Simulation summary

compound	space group	functional	result
Cs₂P₂Se₆Zn	P1̄, No. 2	r²SCAN+rVV10	energy above hull (E_hull) 0.0 meV/atom; atomisation energy per atom 3.20 eV per atom; ρ 4.35 g/cm³
Nb₂O₇Sn₂	C2/m, No. 12	r²SCAN shifted to the HSE06 gap	zero-frequency electronic refractive index 2.37; electronic contribution to the dielectric constant 5.63; n(589 nm) 2.52; optical birefringence (λ → ∞) 0.111; refractive-index anisotropy at 589 nm 0.144; direct optical absorption onset E_onset at 1 μm⁻¹ 2.75 eV